At the DFT-r2SCAN level, RbKIn₂O₂ [Cm] shows an atomic volume of 24.1 Å³/atom. At the DFT-HSE06 level, Ba₆Bi₄O [P4/mnc] shows a maximum absolute local magnetic moment on Bi (atomic-sphere integration) of 0.19 μB. According to r2SCAN+rVV10, Cu₆NbVTe₈ [P4̄2m] has a zz component of the Nb electric-field-gradient tensor in its principal axis system of 0.081 ×10²¹ V/m², a η_Q(Nb) of 0.00, a magnitude of C_Q(Nb) of 0.624 MHz, a highest Nb NQR frequency of 0.104 MHz, a zz component of the V electric-field-gradient tensor in its principal axis system of -0.06 ×10²¹ V/m² and a η_Q(V) of 0.00. At the DFT-r2SCAN level, Hf₈RhCu₃ [P4/mmm] shows a mean Hf Bader volume of 17.6 Å^3, a mean Rh Bader volume of 21.7 Å^3 and a mean Cu Bader volume of 18.9 Å^3. According to DFT-r2SCAN, PbFCl-type CaHCl has a ⟨q_Bader⟩(Ca) of 1.55 e, a ⟨q_Bader⟩(H) of -0.72 e and a ⟨q_Bader⟩(Cl) of -0.83 e. According to DFT-r2SCAN, SrPdPtIn₅ [Imm2] has a density of states at the Fermi level with spin-orbit coupling of 0.28 per eV per atom. According to DFT-r2SCAN, CaCu5-type EuCu₅ has an imaginary part of the dielectric constant due to interband transitions at 3 eV of 7.6 and an imaginary part of the dielectric constant due to interband transitions at 5 eV of 5.7. At the r2SCAN shifted to the HSE06 gap level, TlS₂AtO₈ [C2/m] shows a photon energy at which the direct absorption coefficient reaches 1 μm⁻¹ of 4.31 eV, a computed absorption onset energy minus bandgap of 0.40 eV, a photon energy at which the direct absorption coefficient reaches 10 μm⁻¹ of 4.67 eV, an α at 589 nm (direct transitions only) of 0.00 per μm and a η_max of an ideal 0.5 μm thick solar cell (direct transitions only) of 0.0 %. According to DFT-r2SCAN, Pd₆ZnAs₂ [C2/m] has a magnitude of C_Q(As) of 18.8 MHz and a highest As NQR frequency of 9.60 MHz. At the DFT-r2SCAN level, Y₂Al₂Sn [Cmmm] shows a real part of the dielectric function at 633 nm of -2.7 and an imaginary relative permittivity (2nk) at 633 nm of 29. At the r2SCAN+U level, Sr₃Fe₂RhO₉ [P4/mmm] shows a R at λ = 450 nm of 23 %, a R at λ = 550 nm of 26 %, a R at λ = 633 nm of 36 % and a R at λ = 650 nm of 35 %. According to DFT-r2SCAN, InGa₄ [I4/mmm] has an unscreened Drude plasma energy of 7.06 eV, a lowest unscreened intraband plasma energy over electric-field directions of 5.31 eV, a lowest plasmon excitation energy of 13.07 eV, a −Re(ε)/Im(ε) at a wavelength of 633 nm of 0.70, a percentage of solar radiation absorbed by an opaque slab of 22 % and a T_lum (film thickness 10 nm) of 8 %. At the DFT-r2SCAN level, Sc₈CO₃N₄ [R3̄m] shows a ⟨q_Bader⟩(Sc) of 1.81 e, a ⟨q_Bader⟩(C) of -2.18 e, a ⟨q_Bader⟩(O) of -1.51 e and a ⟨q_Bader⟩(N) of -1.94 e. At the DFT-r2SCAN level, ZrPd₈ [I4/mmm] shows a N_4d(E_F) of Zr in states/(eV·Zr atom) of 0.26 and a N_4d(E_F) of Pd in states/(eV·Pd atom) of 0.79. At the DFT-r2SCAN level, WRhIr₄ [Cmmm] shows a bandgap calculated with spin–orbit coupling (SOC) of 0.00 eV. At the DFT-r2SCAN level, VRhIrZn [F-43m] shows a N(E_F) of 0.85 per eV per atom. According to DFT-r2SCAN, YAg₂Al₅ [Immm] has a ρ × λ (worst axis) of 23.5 ×10⁻¹⁶ Ω m². According to DFT-r2SCAN, Y₂Mn₅Co₁₂ [R3̄m] has a net magnetization of 1.90 Bohr magnetons per atom. At the DFT-r2SCAN level, BaSn₂Ge₂ [I4/mmm] shows a zz component of the Ge electric-field-gradient tensor in its principal axis system of 1.35 ×10²¹ V/m², a η_Q(Ge) of 0.00, a magnitude of C_Q(Ge) of 6.41 MHz and a highest Ge NQR frequency of 1.07 MHz. According to DFT-r2SCAN, HfZrNi₄In₂ [P6̄m2] has an E_f of -0.42 eV per atom. According to DFT-r2SCAN, Ce3Ru4Ge13 [P42mc] has a computed electronic band gap of 0.00 eV. According to DFT-r2SCAN, 27H-SiC has a C11 of 524 GPa, a C12 of 110 GPa, a C13 of 51.5 GPa, a C33 of 575 GPa, a C44 of 174 GPa and a C14 of -6.3 GPa. According to DFT-r2SCAN, LaMg₃Rh [P2₁/m] has a spectral width of the indefinite-permittivity range of 0.00 eV and an average imaginary part of the interband relative permittivity (800–2500 nm) of 52. At the DFT-r2SCAN level, ScGaSi [C2/m] shows a zz component of the Sc electric-field-gradient tensor in its principal axis system of -1.76 ×10²¹ V/m², a η_Q(Sc) of 0.57, a magnitude of C_Q(Sc) of 9.34 MHz, a highest Sc NQR frequency of 1.93 MHz, a zz component of the Ga electric-field-gradient tensor in its principal axis system of 4.04 ×10²¹ V/m² and a η_Q(Ga) of 0.01.